DFT results

TM predicts that the BeZnTe$_{2}$ (110) surface in I-42d, #122 (6.2 Å film) (remark: doubtful: it includes the strain energy of another functional's geometry) has a γ$_{surf}$ of 0.45 J/m^2. DFT-PBEsol predicts that the (10-10) surface of TaNiGa in P-62m (21.7 Å film) has a γ$_{surf}$ of 2.77 J/m^2. DFT-HSE06 gives the Ni$_{8}$Al (001) surface in I4/mmm, #139 (3.5 Å film) (remark: doubtful: it includes the strain energy of another functional's geometry) a γ$_{surf}$ of 1.72 J/m^2. rigid-ion Morse (force field) predicts that the (0001) surface of NiGeO3 in R-3 (4.5 Å film) has a γ$_{surf}$ of 1.19 J/m^2. DFT-r2SCAN predicts that the MgNi$_{4}$P$_{2}$ (11-20) surface in R-3m, #166 (7.5 Å film) has a γ$_{surf}$ of 1.53 J/m^2. DFT (LDA) predicts that the IrPdZnSn (100) surface in I-4m2, #119 (10.3 Å film) (remark: doubtful: it includes the strain energy of another functional's geometry) has a γ$_{surf}$ of 1.75 J/m^2. SevenNet-0 (machine-learned potential) predicts that the (100) surface of ZnGeO3 in Pnma (10.1 Å film) has a γ$_{surf}$ of 0.70 J/m^2. rev-vdW-DF2 predicts that the Pd$_{4}$AuSn (100) surface in C2/m, #12 (4.2 Å film) (remark: doubtful: it includes the strain energy of another functional's geometry) has a γ$_{surf}$ of 1.68 J/m^2. DFT-HSE06 predicts that the (001) surface of Ti2V2C3 in C2/m (14.8 Å film) (remark: doubtful: it includes the strain energy of another functional's geometry) has a γ$_{surf}$ of 2.39 J/m^2. DFT-HSE06 predicts that the PbCdOCl$_{2}$ (010) surface in P2$_{1}$/c, #14 (18.1 Å film) has a γ$_{surf}$ of 0.14 J/m^2. r2SCAN+SOC predicts that the (11-20) surface of CaLaAsSe in R3m (8.6 Å film) (remark: doubtful: it includes the strain energy of another functional's geometry) has a γ$_{surf}$ of 0.99 J/m^2. DFT-HSE06 gives the BaAl$_{2}$Te$_{4}$ (100) surface in P4/nbm, #125 (8.4 Å film) a γ$_{surf}$ of 0.17 J/m^2. DFT-r2SCAN gives the InGeTe$_{3}$ (100) surface in P2$_{1}$/m, #11 (11.1 Å film) a γ$_{surf}$ of 0.07 J/m^2. DFT-r2SCAN predicts that the VRu$_{3}$ (111) surface in Pm-3m, #221 (8.7 Å film) has a γ$_{surf}$ of 2.32 J/m^2. DFT-PBEsol predicts that the RhPd$_{2}$In$_{6}$ (11-20) surface in P-3m1, #164 (4.5 Å film) has a γ$_{surf}$ of 0.97 J/m^2. SG4 gives the PdTl$_{2}$Br$_{2}$Cl$_{4}$ (100) surface in I4/mmm, #139 (13.9 Å film) (remark: doubtful: it includes the strain energy of another functional's geometry) a γ$_{surf}$ of 0.05 J/m^2. DFT-PBEsol predicts that the ScAuAgGa (110) surface in F-43m, #216 (9.2 Å film) has a γ$_{surf}$ of 1.16 J/m^2. DFT-r2SCAN gives the Ti$_{2}$FeIn (110) surface in P4/mmm, #123 (6.1 Å film) a γ$_{surf}$ of 1.64 J/m^2. MACE-MPA-0 (machine-learned potential) gives the IrB$_{2}$ (100) surface in Pmmn, #59 (7.8 Å film) a γ$_{surf}$ of 1.93 J/m^2. DFT-r2SCAN gives the HfPdAgIn (110) surface in F-43m, #216 (11.6 Å film) a γ$_{surf}$ of 1.38 J/m^2. HSE12s gives the RuRhNi$_{2}$ (100) surface in I-4m2, #119 (3.6 Å film) (remark: doubtful: it includes the strain energy of another functional's geometry) a γ$_{surf}$ of 2.57 J/m^2. DFT (LDA) gives the KRhSe$_{2}$ (10-10) surface in P-3m1, #164 (16.5 Å film) (remark: doubtful: it includes the strain energy of another functional's geometry) a γ$_{surf}$ of 0.61 J/m^2. EAM (force field) gives the (101) surface of Ta2Mo3 in P4/mmm (12.5 Å film) a γ$_{surf}$ of 2.57 J/m^2. DFT-PBEsol predicts that the MgYAu$_{4}$Zn$_{2}$ (11-20) surface in R-3m, #166 (11.2 Å film) has a γ$_{surf}$ of 1.13 J/m^2.